Simulation summary

V_O near the a-Al2O3/a-InGa3Zn2O8 interface, distance to interface 1 = 3.2 Å, in a-Al2O3, Al coordination number 4 by HISS (remark: one site in one model; shallow levels aren't counted; a lower structure may be missing) => stable charge q between the valence and conduction band edges of a-InGa3Zn2O8 2 e
an O vacancy with added F near the interface of amorphous HfO2 on amorphous InGa3Zn2O8, 0.7 Å into the amorphous InGa3Zn2O8 from interface 2 by HISS (remark: one site in one model; shallow levels aren't counted) => stable charge q between the valence and conduction band edges of a-InGa3Zn2O8 1 e